Simulation summary

Calculations on the etch step (*Ge)(*Si)GeH2 + H(g) → (*Ge)GeH3 + *Si• (H• breaking the Ge-Si back bond, from the Ge side; once the site has reacted with 1 H2) on Si0.5Ge0.5(100)-(2×1), with one H on each dimer atom (at a site with one Ge that starts bonded to H at 1.53, H at 1.54, Si at 2.39 and Ge at 2.43 Å, whose 2.39 Å bond breaks, 1.22 nm² cell) with r²SCAN+rVV10 (remark: one random arrangement of the alloy) yield an outward supercell dipole with surface-bound products minus that of the starting surface of -0.02 e Å.

With r²SCAN+rVV10, we obtain for the reaction Si-H* + Al2Me6 → Si-Al2Me5* + CH4 (ligand exchange on a hydrogen-ended surface) on H-saturated Si(100)-2×1 (two H per dimer, one on each Si) (cell area 1.18 nm²) a Δμ⊥ per cell (TS minus unreacted surface, positive toward vacuum) of 0.53 e Å, a net Hirshfeld charge on the reacting Si centre at the saddle point of -0.02 e, a net Hirshfeld charge on the reacting H centre at the saddle point of 0.00 e, a net Hirshfeld charge on the reacting Al centre at the saddle point of 0.43 e and a net change over the step in the simulation cell's out-of-plane dipole (positive outwards, initial surface to final surface, any gas-phase product removed) of 0.23 e Å.

Calculations on the reaction O-H* + O-Hf(C5H5)(NMe2)2* → (O)2Hf(C5H5)(NMe2)* + HNMe2 (later ligand exchange; following O-H* + HfCp(NMe2)3 → O-Hf(C5H5)(NMe2)2* + HNMe2; the grafted Hf is bonded to one O of the surface) on a-Ta2O5 surface with an areal OH density of 4.7 × 10¹⁴ cm⁻² (cell area 1.27 nm²) with r²SCAN+rVV10 (remark: one patch of a glass that a learned potential made; the starting surface has a lower form) yield a net change over the step in the simulation cell's out-of-plane dipole (positive outwards, initial surface to final surface, any gas-phase product removed) of 0.04 e Å.

With r²SCAN+rVV10, we obtain for the etch step CHF3(g) → CF2 (near the surface, with no covalent bond to it) + F (on 1 Ga) + H (on 1 N) (CHF3 breaking its C-F bond) on bare GaN(10-10) (0.99 nm² cell) (remark: other bonds change too) a Δμ⊥ per cell (initial surface → TS, outward positive) of -0.15 e Å.

With r²SCAN+rVV10, we obtain for the etch step (*Ge)2(*GeF)GeF + NH3(g) → (*Ge)2(*GeF)Ge(NH2) + HF(g) (NH3 replacing F) on Ge(100)-(2×1), with one F on each dimer atom (1.28 nm² cell) a change in perpendicular dipole moment per cell from the starting surface to the end of the step (positive towards the vacuum, any evolved gas removed) of 0.39 e Å.